At the r²SCAN level, a two-dimensional structure of yttrium iodide shows an E_vac − E_CBM of 3.42 eV.